According to LDA, BaCa2Pb3S6 [No. 12] (remark: doubtful: it includes the strain energy of another functional's geometry) has a formation energy of -1.40 eV per atom.